DFT results

At the r2SCAN on HSE06 geometries level, the point defect C_Al in wurtzite aluminium nitride (P6_3mc) (charge -2, spin 1/2, about Cs symmetry, nucleus: Al with 4 N at 1.89 to 1.98 Å and 1 C at 2.13 Å, 2.13 Å from the atom with the most spin, mean of 2 alike) (remark: this charge is never the stable one; the isotropic part lacks core polarization) shows an isotropic ²⁷Al hyperfine coupling a of -11.1 MHz and an axial ²⁷Al hyperfine coupling b (A∥ = a + 2b) of 2.02 MHz. According to HSE06 hybrid DFT, a V_O-C_O pair in α-aluminium oxide (R-3c) (charge -1, spin 1/2, about C1 symmetry, nucleus: Al with 4 O at 1.82 to 2.04 Å and 1 C at 1.88 Å, 3.63 Å from the atom with the most spin) (remark: the isotropic part lacks core polarization) has an isotropic ²⁷Al hyperfine coupling a of -24.7 MHz and an axial ²⁷Al hyperfine coupling b (A∥ = a + 2b) of 4.04 MHz.